Pb2CdSeTe2 (100) (space group Imm2), film 8.7 angstroms in thickness by PET-MAD-S 1.6 (machine-learned potential) → E_surf 0.27 J/m^2
FeNi6 (11-20) (space group R-3), film 9.8 angstroms in thickness by r2SCAN+rVV10 (remark: doubtful: it includes the strain energy of another functional's geometry) → E_surf 2.97 J/m^2
WMoC2 (100) (space group Imm2), film 4.3 angstroms in thickness by r²SCAN → E_surf 3.84 J/m^2
In2SnMoO8 (010) (space group Cmmm), film 10.4 angstroms in thickness by r²SCAN → E_surf 0.42 J/m^2
Ir3InAl2 (110) (space group P4/mmm), film 10.5 angstroms in thickness by r2SCAN+rVV10 (remark: doubtful: it includes the strain energy of another functional's geometry) → E_surf 2.28 J/m^2
Ca2SnSe4 (010) (space group Pbam), film 5.8 angstroms in thickness by PBEsol+D3 (remark: doubtful: it includes the strain energy of another functional's geometry) → E_surf 0.85 J/m^2
SrAuSbTe3 (010) (space group P2_1/m), film 4.4 angstroms in thickness by GGA-PBEsol → E_surf 0.35 J/m^2
Ti2GaC (11-20) (space group R-3m), film 6.1 angstroms in thickness by r2SCAN+SOC → E_surf 2.53 J/m^2
MnFeNiGa (110) (space group F-43m), film 4.0 angstroms in thickness by GGA-PBEsol → E_surf 2.24 J/m^2
ZrAg5 (110) (space group P4/mmm), film 6.2 angstroms in thickness by EAM (force field) → E_surf 1.14 J/m^2
MgZnTe2 (110) (space group I-42d), film 6.7 angstroms in thickness by r²SCAN → E_surf 0.37 J/m^2
Sc2Mn2Ga2C (100) (space group C2/m), film 8.7 angstroms in thickness by r2SCAN+rVV10 (remark: doubtful: it includes the strain energy of another functional's geometry) → E_surf 1.62 J/m^2
Pt2AuZn3 (space group P4/mmm), (110) surface, 8.0 Å film by PET-OMat-S (machine-learned potential) → E_surf 1.21 J/m^2
Ti4C2PSe (11-20) (space group P-6m2), film 8.0 angstroms in thickness by LDA (remark: doubtful: it includes the strain energy of another functional's geometry) → E_surf 2.48 J/m^2
Ni2AgIn (10-10) (space group P-3m1), film 14.6 angstroms in thickness by GGA-PBEsol (remark: doubtful: the cells may differ in a second way, such as a distortion that only some of them made, so their differences needn't come from the stated change) → E_surf 1.40 J/m^2
Sc4Co2Au (0001) (space group R-3m), film 21.3 angstroms in thickness by WC (remark: doubtful: it includes the strain energy of another functional's geometry) → E_surf 1.27 J/m^2